Computed values

formula; system; theory; remark; result
amorphous indium-zinc oxide (1:3 In:Zn); "O atom (bonded to 4 In; 2.75 Å from the defect) at an O vacancy (charge +2; the missing O was bonded to 2 In and 2 Zn; nearest metals Zn at 2.3 Å, Zn at 2.4 Å, In at 2.5 Å, In at 2.6 Å and Zn at 2.9 Å)"; HSE06 on r²SCAN geometries; "such values missed their lab check; a learned potential made the glass"; C_Q (e²qQ/h) of ¹⁷O 2.60 MHz
amorphous InGaZnO_x (In/Ga/Zn molar ratio 5/1/6); "O atom (bonded to 1 In and 3 Zn; 3.27 Å from the defect) at an O vacancy (charge +2; the missing O was bonded to 1 In and 3 Zn; nearest metals Zn at 2.2 Å, In at 2.3 Å, Zn at 2.3 Å, Zn at 2.9 Å and Zn at 3.7 Å)"; DFT-r2SCAN; "such values missed their lab check; a learned potential made the glass; includes a lasting rearrangement of the glass"; "C_Q (e²qQ/h) of ¹⁷O -2.25 MHz; quadrupolar asymmetry 0.42"
amorphous indium-zinc oxide (1:2 In:Zn); "O atom (bonded to 2 In and 2 Zn; 2.92 Å from the defect) at an O vacancy holding one H (charge -1; as H on metal; the missing O was bonded to 3 Zn; nearest metals Zn at 1.7 Å, Zn at 1.7 Å, Zn at 2.8 Å, Zn at 3.1 Å and In at 3.1 Å)"; DFT-r2SCAN; "such values missed their lab check; a learned potential made the glass; it may ionize in a larger cell; metals trap two of the electrons, and in HSE06 such forms are almost never as stable as charge +1; includes a lasting rearrangement of the glass"; "C_Q (e²qQ/h) of ¹⁷O -1.98 MHz; quadrupolar asymmetry 0.84"
amorphous indium-gallium oxide (3:1 In:Ga); "O atom (bonded to 2 In and 1 Ga; 2.92 Å from the defect) at an O vacancy with one H 3.6 Å away (charge -1; as H on metal; the missing O was bonded to 3 In and 1 Ga; the metals nearest to the vacant site are Ga at 1.3 Å, In at 1.7 Å, In at 2.6 Å, In at 2.6 Å and In at 3.7 Å)"; DFT-r2SCAN; "such values missed their lab check; a learned potential made the glass; metals trap two of the electrons, and in HSE06 such forms are almost never as stable as charge +1"; "C_Q (e²qQ/h) of ¹⁷O 4.31 MHz; quadrupolar asymmetry 0.69"
amorphous InGaZnO_x (In/Ga/Zn molar ratio 10/1/1); O atom (bonded to 1 In and 2 Ga at 1.87 to 2.07 Å), quenched sample no. 6, free of defects; r²SCAN with semicore states; "such values missed their lab check; a learned potential made the glass"; C_Q (e²qQ/h) of ¹⁷O 5.85 MHz
amorphous indium-gallium oxide (1:5 In:Ga); O atom (bonded to 1 In and 2 Ga at 1.84 to 2.13 Å), quenched sample no. 6, free of defects; r²SCAN with semicore states; "such values missed their lab check; a learned potential made the glass"; C_Q (e²qQ/h) of ¹⁷O 5.47 MHz
amorphous InGaZnO_x (In/Ga/Zn molar ratio 2/1/2); "O atom (bonded to 2 In and 1 Ga; 2.62 Å from the defect) at interstitial H (charge -1; as H on metal; nearest metals In at 1.8 Å, In at 2.2 Å, Ga at 2.7 Å, Zn at 2.8 Å and Ga at 2.9 Å)"; DFT-r2SCAN; "such values missed their lab check; a learned potential made the glass; usually not the lowest form at this charge"; "C_Q (e²qQ/h) of ¹⁷O 4.90 MHz; quadrupolar asymmetry 0.29"
amorphous gallium-zinc oxide (5:1 Ga:Zn); O atom (bonded to 4 Ga at 1.88 to 2.04 Å), quenched sample no. 3, free of defects; r²SCAN with semicore states; "such values missed their lab check; a learned potential made the glass; the sign means little, as η is near 1"; C_Q (e²qQ/h) of ¹⁷O 2.70 MHz
amorphous InGaZnO_x (In/Ga/Zn molar ratio 3/2/1); O atom (bonded to 2 Ga and 1 Zn at 1.83 to 2.06 Å), quenched sample no. 7, free of defects; r²SCAN with semicore states; "such values missed their lab check; a learned potential made the glass; the sign means little, as η is near 1"; C_Q (e²qQ/h) of ¹⁷O 3.38 MHz
amorphous Ga-Zn oxide (Ga:Zn = 1:1); "O atom (bonded to 1 Ga and 2 Zn; 3.05 Å from the defect) at an O vacancy with one H 4.0 Å away (charge -1; as H on metal; the missing O was bonded to 2 Ga and 2 Zn; the metals nearest to the vacant site are Ga at 1.3 Å, Zn at 1.8 Å, Zn at 2.1 Å, Zn at 3.2 Å and Zn at 3.4 Å)"; HSE06 on r²SCAN geometries; "such values missed their lab check; a learned potential made the glass; metals trap two of the electrons"; C_Q (e²qQ/h) of ¹⁷O 4.88 MHz
amorphous In-Ga oxide (In:Ga = 1:1); "O atom (bonded to 2 In and 1 Ga; 3.07 Å from the defect) at interstitial H (charge -1; as a hydroxyl; nearest metals In at 2.4 Å, Ga at 2.4 Å, Ga at 2.5 Å, Ga at 2.8 Å and Ga at 3.1 Å)"; DFT-r2SCAN; "such values missed their lab check; a learned potential made the glass; it may ionize in a larger cell; metals trap two of the electrons, and in HSE06 such forms are almost never as stable as charge +1; the sign means little, as η is near 1"; "C_Q (e²qQ/h) of ¹⁷O 4.38 MHz; quadrupolar asymmetry 0.92"
amorphous indium-zinc oxide (5:1 In:Zn); "O atom (bonded to 3 In; to 4 In without the defect; 2.38 Å from the defect) at an O vacancy (charge +2; the missing O was bonded to 4 In; nearest metals In at 2.1 Å, In at 2.4 Å, In at 2.6 Å, In at 3.1 Å and In at 3.1 Å)"; DFT-r2SCAN; "such values missed their lab check; a learned potential made the glass"; "C_Q (e²qQ/h) of ¹⁷O 5.63 MHz; quadrupolar asymmetry 0.13"
amorphous gallium-zinc oxide (1:2 Ga:Zn); "O atom (bonded to 1 Ga and 3 Zn; 3.30 Å from the defect) at an O vacancy holding one H (charge +1; as H on metal; the missing O was bonded to 2 Ga and 1 Zn; nearest metals Zn at 1.9 Å, Ga at 2.0 Å, Ga at 2.4 Å, Zn at 3.2 Å and Ga at 3.3 Å)"; DFT-r2SCAN; "such values missed their lab check; a learned potential made the glass"; "C_Q (e²qQ/h) of ¹⁷O 2.03 MHz; quadrupolar asymmetry 0.79"
amorphous Ga-Zn oxide (Ga:Zn = 2:1); "O atom (bonded to 2 Ga and 1 Zn; 2.91 Å from the defect) at interstitial H (charge +1; as a hydroxyl; nearest metals Ga at 2.2 Å, Ga at 2.4 Å, Ga at 2.6 Å, Ga at 3.1 Å and Zn at 3.3 Å)"; DFT-r2SCAN; "such values missed their lab check; a learned potential made the glass"; "C_Q (e²qQ/h) of ¹⁷O 5.81 MHz; quadrupolar asymmetry 0.40"
amorphous indium-gallium oxide (1:2 In:Ga); "O atom (neighbours Ga at 1.83 Å (which has 4 O), Ga at 1.85 Å (4 O), In at 2.53 Å (6 O); 2.79 Å from the defect) at an O vacancy (charge +2; the missing O was bonded to 1 In and 3 Ga; nearest metals Ga at 1.8 Å, Ga at 2.3 Å, In at 2.8 Å, Ga at 3.2 Å and Ga at 3.5 Å)"; LAK on r²SCAN geometries; "such values missed their lab check; a learned potential made the glass"; "C_Q (e²qQ/h) of ¹⁷O 4.65 MHz; quadrupolar asymmetry 0.37"
amorphous In2O3; O atom (bonded to 3 In at 2.04 to 2.20 Å), defect-free, quenched sample 6; r²SCAN with semicore states; "such values missed their lab check; a learned potential made the glass"; C_Q (e²qQ/h) of ¹⁷O 4.52 MHz
amorphous In-Ga-Zn oxide (In:Ga:Zn = 2:1:3); "O atom (bonded to 4 In; 3.85 Å from the defect) at an O vacancy holding one H (charge +1; as H on metal; the missing O was bonded to 3 In and 1 Zn; nearest metals In at 2.0 Å, Zn at 2.3 Å, In at 2.4 Å, In at 2.5 Å and Zn at 2.8 Å)"; HSE06 on r²SCAN geometries; "such values missed their lab check; a learned potential made the glass"; C_Q (e²qQ/h) of ¹⁷O -2.62 MHz
amorphous InGaZnO_x (In/Ga/Zn molar ratio 1/3/6); "O atom (of a hydroxyl; neighbours Zn at 2.01 Å (which has 4 O), Zn at 2.01 Å (4 O), Ga at 2.03 Å (5 O); H at 0.997 Å; 1.0 Å from the defect) at interstitial H (charge +1; as a hydroxyl; nearest metals Zn at 2.3 Å, Zn at 2.4 Å, Ga at 2.5 Å, Zn at 2.6 Å and Ga at 2.7 Å)"; HSE06 on r²SCAN geometries; "such values missed their lab check; a learned potential made the glass"; "C_Q (e²qQ/h) of ¹⁷O -4.17 MHz; quadrupolar asymmetry 0.48"
amorphous Ga-Zn oxide (Ga:Zn = 1:5); O atom (bonded to 4 Zn at 1.89 to 2.34 Å), defect-free, quenched sample 3; r²SCAN with semicore states; "such values missed their lab check; a learned potential made the glass"; C_Q (e²qQ/h) of ¹⁷O 2.00 MHz
amorphous indium-gallium oxide (2:1 In:Ga); "O atom (bonded to 3 In and 1 Ga; 2.67 Å from the defect) at an O vacancy holding one H (charge +1; as H on metal; the missing O was bonded to 4 In; nearest metals In at 2.2 Å, In at 2.2 Å, In at 2.4 Å, In at 2.6 Å and In at 3.6 Å)"; DFT-r2SCAN; "such values missed their lab check; a learned potential made the glass"; "C_Q (e²qQ/h) of ¹⁷O 2.93 MHz; quadrupolar asymmetry 0.77"
amorphous Ga2O3; O atom (bonded to 3 Ga at 1.85 to 1.97 Å), quenched sample no. 6, free of defects; r²SCAN with semicore states; "such values missed their lab check; a learned potential made the glass; the sign means little, as η is near 1"; C_Q (e²qQ/h) of ¹⁷O -3.79 MHz
amorphous InGaZnO_x (In/Ga/Zn molar ratio 3/1/2); "O atom (bonded to 2 In, 1 Ga and 1 Zn; 2.83 Å from the defect) at an O vacancy holding two H (charge 0; as two H on metals; the missing O was bonded to 4 In; nearest metals In at 2.1 Å, In at 2.2 Å, In at 2.5 Å, In at 2.5 Å and Ga at 3.6 Å)"; DFT-r2SCAN; "such values missed their lab check; a learned potential made the glass"; "C_Q (e²qQ/h) of ¹⁷O -2.37 MHz; quadrupolar asymmetry 0.26"
amorphous indium-zinc oxide (1:5 In:Zn); "O atom (bonded to 2 In and 2 Zn; 3.00 Å from the defect) at interstitial H (charge -1; as a hydroxyl; nearest metals Zn at 2.4 Å, Zn at 2.4 Å, Zn at 2.6 Å, Zn at 2.8 Å and In at 2.9 Å)"; HSE06 on r²SCAN geometries; "such values missed their lab check; a learned potential made the glass; it may ionize in a larger cell; metals trap two of the electrons, and in HSE06 such forms are almost never as stable as charge +1"; C_Q (e²qQ/h) of ¹⁷O 3.01 MHz
amorphous InGaZnO_x (In/Ga/Zn molar ratio 1/2/1); "O atom (bonded to 2 Ga and 1 Zn; 3.86 Å from the defect) at interstitial H (charge -1; as a hydroxyl; nearest metals Ga at 2.4 Å, Ga at 2.4 Å, In at 2.8 Å, Ga at 2.9 Å and Ga at 3.0 Å)"; HSE06 on r²SCAN geometries; "such values missed their lab check; a learned potential made the glass; it may ionize in a larger cell; metals trap two of the electrons, and in HSE06 such forms are almost never as stable as charge +1; includes a lasting rearrangement of the glass"; C_Q (e²qQ/h) of ¹⁷O 5.08 MHz